3C-silicon carbide (F4̄3m, cubic), Al_C, q = +1, S = 2/2, without phonon–carrier scattering, n_def = 1×10²⁰ cm⁻³
functional: PBEsol (partly with r2SCAN force constants) + T-matrix and Boltzmann transport
remark: the same calculation in r2SCAN missed its lab check on dopants that give free carriers; the defect's scattering is probably a little low; leaves out scattering by the defect's spin or reorientation; rough, as its electronic state depends on the k-points; sensitive to a small gap between the defect's levels
mean phonon-defect scattering rate from the force-constant change alone (2 THz): 0.93 ns⁻¹
mean phonon-defect scattering rate from the force-constant change alone (3 THz): 6.6 ns⁻¹
mean phonon-defect scattering rate from the force-constant change alone (4 THz): 42 ns⁻¹
mean phonon-defect scattering rate from the force-constant change alone (6 THz): 320 ns⁻¹
mean phonon-defect scattering rate from the force-constant change alone (8 THz): 210 ns⁻¹
mean phonon-defect scattering rate from the force-constant change alone (12 THz): 140 ns⁻¹